Within rev-vdW-DF2, the reaction TiHI3* → TiI3* + H* on Al-terminated γ-TiAl(110) (remark: this method puts whole depositions too far uphill) is found to have a reaction energy (each species adsorbed separately) of -0.09 eV.
An O atom (bonded to 4 In; 3.57 Å from the defect) at interstitial H (charge -1; as H on metal; nearest metals In at 1.9 Å, In at 2.0 Å, In at 2.2 Å, In at 3.2 Å and Zn at 3.3 Å) in amorphous In-Zn oxide (In:Zn = 5:1) was studied in HSE06 on r2SCAN geometries (remark: such values missed their lab check; a learned potential made the glass; usually not the lowest form at this charge), where its quadrupole coupling C_Q of ¹⁷O equals 2.75 MHz.